Computed values

With r2SCAN, we obtain for Fe_i in hexagonal ThMg15 in P-6m2, No. 187 a relaxation volume of one Fe interstitial of 10.4 Å^3 and a change in total magnetization of the cell upon insertion of one Fe atom of 1.37 Bohr magnetons.
With r2SCAN, we obtain for interstitial Fe in Al3O3N in R-3m a relaxation volume of one Fe interstitial of 15.9 Å^3 and a change in total magnetization of the cell upon insertion of one Fe atom of 2 Bohr magnetons.
Calculations on Fe_i in orthorhombic Ba4(CN2)N2 in Pnma, No. 62 with r2SCAN yield a relaxation volume of one Fe interstitial of 15.1 Å^3 and a change in total magnetization of the cell upon insertion of one Fe atom of 3.16 Bohr magnetons.
With r²SCAN+rVV10, we obtain for Fe_i in orthorhombic Cd2ZnSe2S in Cmc21, No. 36 a relaxation volume of one Fe interstitial of 12.9 Å^3 and a change in total magnetization of the cell upon insertion of one Fe atom of 2.12 Bohr magnetons.